Calculated properties

1. CoRhTeO6 (P-31c): r2SCAN+U sizes of spin moments (with spin-orbit coupling, Co) 2.68 μB, sizes of spin moments (with spin-orbit coupling, Rh) 0.43 μB, net spin moment (with spin-orbit coupling) 3.98 μB per formula unit
2. U2Ni21B6 (Fm-3m): r2SCAN sizes of spin moments (with spin-orbit coupling, U) 0.00 μB, sizes of spin moments (with spin-orbit coupling, Ni) 0.00 μB, net spin moment (with spin-orbit coupling) 0.00 μB per formula unit
3. Bi₂CdNpO₈ (bismuth cadmium neptunium oxide) (#65): r2SCAN sizes of spin moments (with spin-orbit coupling, Np) 0.97 μB, net spin moment (with spin-orbit coupling) 1.08 μB per formula unit
4. LiTl₂NpSe₄ (lithium thallium neptunium selenide) (#10): r2SCAN+rVV10 sizes of spin moments (with spin-orbit coupling, Np) 2.51 μB, sizes of spin moments (with spin-orbit coupling, Se) 0.11 μB
5. Cu₂PbTeO₆ (#1): r2SCAN sizes of spin moments (with spin-orbit coupling, Cu) 0.59 μB
6. La2ScSb2 (P4/mbm): r2SCAN+rVV10 sizes of spin moments (with spin-orbit coupling, Sc) 0.27 μB, net spin moment (with spin-orbit coupling) 0.85 μB per formula unit
7. TlCuSeO₅H (#11): r2SCAN+U sizes of spin moments (with spin-orbit coupling, Cu) 0.73 μB
8. Ca-Ce-Pt compound CaCePt₄ (#216): r2SCAN sizes of spin moments (with spin-orbit coupling, Ce) 0.88 μB
9. Ba₂BiUS₆ (barium bismuth uranium sulfide) (#12): r2SCAN+rVV10 sizes of spin moments (with spin-orbit coupling, U) 1.10 μB
10. TlEuCl3 (Cmcm): r2SCAN+rVV10 sizes of spin moments (with spin-orbit coupling, Eu) 6.81 μB, net spin moment (with spin-orbit coupling) 6.98 μB per formula unit
11. NpK₂O₂Br₄ (#12): r2SCAN+rVV10 sizes of spin moments (with spin-orbit coupling, Np) 0.75 μB
12. FeP2TeO8 (P-1): r2SCAN+U sizes of spin moments (with spin-orbit coupling, Fe) 3.32 μB
13. Sc-Hf-Fe compound ScHf₃Fe₈ (#160): r2SCAN sizes of spin moments (with spin-orbit coupling, Sc) 0.61 μB, sizes of spin moments (with spin-orbit coupling, Hf) 0.62 μB, sizes of spin moments (with spin-orbit coupling, Fe) 2.47 μB, net spin moment (with spin-orbit coupling) 14.47 μB per formula unit
14. W-Fe-Ir compound WFe₂Ir (#123): r2SCAN sizes of spin moments (with spin-orbit coupling, Fe) 2.36 μB
15. Al₂MnI₆Br₂ (#12): r2SCAN+U+rVV10 sizes of spin moments (with spin-orbit coupling, Mn) 4.59 μB
16. Ca2TiTaO6 (P21/m): r2SCAN+U sizes of spin moments (with spin-orbit coupling, Ti) 0.66 μB